Ca2Cu4GaSn3 (space group P-4m2); r2SCAN meta-GGA; resistivity–mean free path product along the worst axis: 15.9 ×10⁻¹⁶ Ω m²
Cu2 Mg4 Pt1 (space group R-3m, No. 166); r2SCAN meta-GGA; lightness in the CIE L*a*b* color space: 88; a* value: -1; b* value: 3; C*ab: 3
Ga1 Ge1 H1 Sr1 (space group P3m1, No. 156); r2SCAN meta-GGA; average Bader volume of Sr: 19.2 Å³; average Bader volume of Ga: 18.4 Å³; average Bader volume of Ge: 30.3 Å³; average Bader volume of H: 8.8 Å³
Hf2 Mg1 N4 Ti1 (space group Imma, No. 74); r2SCAN meta-GGA; bare Drude plasma energy: 5.20 eV; lowest unscreened intraband plasma energy over electric-field directions: 5.00 eV; energy of the lowest plasmon mode: 14.56 eV; Q_LSP (−ε′/ε″) at 633 nm: 0.54; solar-weighted absorptance of an optically thick sample: 44 %; VLT (10 nm film): 77 %
Cs3AgMg2Cl8 (space group P-3m1); r²SCAN+rVV10; average Bader volume of Cs: 38.4 Å³; average Bader volume of Ag: 19.1 Å³; average Bader volume of Mg: 5.9 Å³; average Bader volume of Cl: 35.8 Å³
Mg3 Rh2 Zn1 (space group Cmmm, No. 65); r2SCAN meta-GGA; density of electronic states at εF: 0.50 per eV per atom
Ge1 Ru2 Sc3 (space group P4/mmm, No. 123); r2SCAN meta-GGA; number of electrons in occupied 4p states per Ge atom: 3.1; centre of gravity of the occupied Ge 4p states with respect to the Fermi energy: -2.93 eV
Ga2 Ti5 V1 (space group P-4m2, No. 115); r²SCAN + SOC; V orbital magnetic moment (spin quantization axis along c): -0.024 μ_B; orbital moment μL of V for spins parallel to the a axis: -0.021 μ_B
SrCaZr2O6 (space group Cmmm); r2SCAN meta-GGA; c-axis hole effective mass: 0.96 m_e; effective mass of holes in the b direction: 2.0 m_e; a-axis hole effective mass: 2.6 m_e
Ba5 Bi5 Sn2 (space group C2/m, No. 12); r²SCAN+rVV10; density of electronic states at εF: 0.32 per eV per atom
Al2 O1 P2 Rb2 (space group C2/m, No. 12); r2SCAN meta-GGA; number of electrons in occupied 4p states per Rb atom: 6.0; occupied Rb 4p band center relative to the valence band maximum: -11.23 eV; number of electrons in occupied 3p states per Al atom: 1.5; occupied Al 3p band center relative to the valence band maximum: -4.75 eV; number of electrons in occupied 3p states per P atom: 4.3; occupied P 3p band center relative to the valence band maximum: -1.57 eV
LaOF (space group Pnma); r2SCAN meta-GGA; effective mass of holes in the b direction: 2.6 m_e; a-axis hole effective mass: 3.0 m_e; c-axis hole effective mass: 11 m_e